{"formula": "LiCdInCl6", "sg": "P-31c, #163", "xc": "r²SCAN", "shortest In–Cl distance [Å]": 2.53, "shortest Li–Cl distance [Å]": 2.54, "shortest Cd–Cl distance [Å]": 2.66}
{"formula": "BaCuPS4", "sg": "I-4", "xc": "r2SCAN+rVV10", "bulk elastic modulus [GPa]": 37}
{"formula": "CdMnO3", "sg": "R-3", "xc": "r2SCAN+U shifted to the HSE06 gap", "E_onset (direct absorption, α = 1/μm) [eV]": 3.16, "theoretical absorption onset relative to the band gap [eV]": 0.10, "E_onset (direct absorption, α = 10/μm) [eV]": 3.30, "direct absorption coefficient at 589 nm [per μm]": 0.00, "ideal solar cell efficiency for a 0.5 μm thick absorber with direct absorption only [%]": 2.9}
{"formula": "Mg3As2", "sg": "R-3c", "xc": "r²SCAN", "electron DOS mass mde [m_0]": 1.2, "conduction-band effective DOS at 300 K [cm^-3]": 3.5e+19, "energy difference between the first and second conduction bands [eV]": 0.00, "effective mass of a hole (m*h) [m_0]": 0.45, "mh* (DOS) [m_0]": 0.81, "300 K effective density of valence-band states NV [cm^-3]": 1.8e+19}